Computed values

ruthenium (Ru) (No. 194), (20-21) slab, unreconstructed stepped surface, (10-11) terraces with closely spaced top two planes, edge termination second lowest in PBEsol energy, with 6-fold coordinated Ru as its least coordinated atom
functional: PBEsol
remark: not checked against measurements
surface formation energy: 3.82 J/m²

silylated SiO2 (α-cristobalite, (101) face) with 2.4 –OSi(CH₃)₃ and 2.4 residual OH per nm², C atom (in a molecule with no bond to the surface; bonded to H and 2 O) of intact adsorbed HCOOH, adsorbate coverage of 0.61 per nm²
functional: r2SCAN on r2SCAN+rVV10 geometries
remark: one of several forms of this termination; at best metastable, as a reacted form is lower
Bader atomic charge q(C) in the electronic ground state: 1.65 e

IGZO (InGaZnO4) (No. 10), (v_In + v_O) complex, Ga and Zn ordered in rows, charge 0, spin 1/2, on the In site with 6 O at a mean 2.19 Å and the O site with 3 In and 1 Zn at a mean 2.12 Å, about Cs symmetry, nucleus: Ga with 5 O at 1.86 to 2.22 Å, 4.61 Å from the atom with the most spin, mean of 2 alike
functional: r2SCAN on HSE06 geometries
remark: the isotropic part lacks core polarization; in a test radical the isotropic part was over 25% off the all-electron value
isotropic hyperfine parameter a(⁶⁹Ga): -7.43 MHz
⁶⁹Ga anisotropic hyperfine parameter b (A∥ = a + 2b): 0.39 MHz

HCHO on amorphous HfO2 with 6.7 OH/nm², coverage 0.84 per nm², reacted: CH3O2 (with OH from the surface, on Hf)
functional: RPBE-D3//r2SCAN+rVV10
remark: not checked against measurements; one small patch, and a learned potential made the glass; other products may be lower
reactive adsorption energy relative to the gas-phase molecule (negative = exothermic): -0.85 eV

silicon (100) surface, 2×1 dimer reconstruction, with one hydrogen atom on each dimer atom, reaction Si-H* + HfCl4 → Si-Cl* + HfHCl3 at a full inhibitor layer of butylphosphonic acid (bound by BuPO3H2 + H* → PC4H10O3* + H2; 5.1 per nm²), 1.18 nm² surface unit cell, gas-phase pressure of 10 Pa
functional: transition-state theory on rev-vdW-DF2//r2SCAN+rVV10
remark: not checked against measurements; no saddle was found; the products lie above the transition state; with estimated vibrations
log10 of the net rate per site in s⁻¹ at 150 °C, for this reaction in the absence of competing ones: -24.0
log10 of the net rate per site in s⁻¹ at 250 °C, for this reaction in the absence of competing ones: -18.5
log10 of the net rate per site in s⁻¹ at 350 °C, for this reaction in the absence of competing ones: -14.8